Simulation summary

| Crystal | System | Method | Distance between the Al and Cl atoms of the bond being made [Å] | Al–Cl Mayer bond order (forming bond) |
|---|---|---|---|---|
| activated complex through which PtCl2(CO)2 and Al(C2H5)3 exchange ligands in the gas phase to form Pt(C2H5)Cl(CO)2 and Al(C2H5)2Cl | singlet reaction channel | ωB97X-D3(BJ) | 2.32 | 0.52 |